formula & theory & remark & Mo-F bond length in the transition state (breaking bond) [angstrom] & rigid-slab imaginary frequency at the first-order saddle point, given as a positive number [1/cm] & net QTAIM charge on the adsorbate in the transition state [e] & zero-point energy contribution to the forward activation barrier [eV] \\
\hline
Mo(PF2)2(PF3)* dissociation into Mo(PF2)2* and PF3* on Mo(110) & rev-vdW-DF2 & the saddle is mainly another motion than the bond's breaking; a reactant or product has no intact minimum; further bonds break past the saddle & 2.29 & 159 & -1.35 & -0.01 \\